DFT results

* β-Si3N4(0001) with NH2 and NH coverages of 6.0 and 6.0 nm⁻², band of the antisymmetric Mo-C stretch of C bonded to Mo and O (mixed with the skeletal bend at C bonded to Mo and O; 2 modes per cell) at the reacting site after the step Mo(CO)6 → Mo(CO)5* + CO, 1.5 nm² cell: rev-vdW-DF2 (remark: such values missed their lab check in r2SCAN+rVV10; the product may have lower forms) intensity-weighted band centre (harmonic) 407 cm-1
* α-cristobalite SiO2(101) with 4.9 single silanols per nm², band of the bend of OH bonded to Si (the lower in wavenumber of 2 such; one mode per cell) at the reacting site after the step O-SiH3* + H2O → O-SiH2(OH)* + H2 (earlier: SiH3(NiPr2) binds at O-H and loses NiPr2 as HNiPr2), 1.6 nm² cell: DFT (PBEsol) (remark: such values missed their lab check in r2SCAN+rVV10; the product may have lower forms) harmonic frequency ω 1040 cm-1
* diamond cubic Si in Fd-3m, C on Si's site next to N on Si's site, charge -1, C3v symmetry, local vibrational mode: the 2nd highest of 2, 2-fold degenerate: r2SCAN meta-GGA harmonic frequency ω 683 cm-1, ω_harm (64-site cell, 1 k-point) 672 cm-1, localised-mode wavenumber in the harmonic approximation for ¹⁵N rather than ¹⁴N on the defect's N site 665 cm-1
* hydroxylated m-HfO2(-111) with 2.3 terminal and 2.3 bridging OH groups per nm², band of the bend of OH bonded to Hf and Zn (the lower in wavenumber of 2 such; one mode per cell) at the reacting site after the step O-H* + ZnEt2 → O-ZnEt* + C2H6, 1.3 nm² cell: rev-vdW-DF2 (remark: such values missed their lab check in r2SCAN+rVV10; the product may have lower forms) harmonic frequency ω 522 cm-1
* 4H-SiC in P63mc, As–C complex (As_Si–C_Si), 4H polytype, charge +1, C1 symmetry, local vibrational mode: the 4th highest of 6 found about its light atoms, mostly of atoms other than the defect's C, in a phonon gap: r2SCAN meta-GGA (remark: its lab check passed, but had no case like this; the defect has a further local mode, which wasn't calculated) harmonic frequency ω 698 cm-1, harmonic wavenumber ν̃ with the defect's carbon-12 atom replaced by carbon-13 695 cm-1
* (2×1)-reconstructed Ge(100) surface with each dimer capped by one OH and one H and all OH on the same side of the row, band of the symmetric N-C stretch of CH3 bonded to N (mixed with the rock of CH3 bonded to N; 3 modes per cell) at the reacting site after the step O-H* + Hf(NMe2)4 → O-Hf(NMe2)3* + HNMe2, 1.3 nm² cell: rev-vdW-DF2 (remark: the product may have lower forms) intensity-weighted band centre (harmonic) 936 cm-1
* gaseous AsO(OH)⁺, doublet, cation of: hydroxooxoarsenic: ωB97X-D3(BJ) harmonic normal-mode frequency no. 1 of 6 counted from the lowest 241 cm-1, harmonic normal-mode frequency no. 2 of 6 counted from the lowest 518 cm-1, harmonic normal-mode frequency no. 3 of 6 counted from the lowest 740 cm-1, harmonic normal-mode frequency no. 4 of 6 counted from the lowest 835 cm-1, harmonic normal-mode frequency no. 5 of 6 counted from the lowest 907 cm-1, harmonic normal-mode frequency no. 6 of 6 counted from the lowest 3719 cm-1
* wurtzite GaN in P63mc, B on Ga's site next to interstitial H, charge +1, Cs symmetry, local vibrational mode: the 2nd highest of 13: PBEsol at r²SCAN's lattice harmonic frequency ω 943 cm-1
* alpha-Al2O3 in R-3c, C on Al's site next to N on O's site, charge 0, C1 symmetry, local vibrational mode: the 2nd highest of 3: r2SCAN meta-GGA (remark: its lab check passed, but had no case like this) harmonic frequency ω 1137 cm-1, localised-mode wavenumber in the harmonic approximation for ¹⁵N rather than ¹⁴N on the defect's N site 1135 cm-1, harmonic wavenumber ν̃ with the defect's carbon-12 atom replaced by carbon-13 1104 cm-1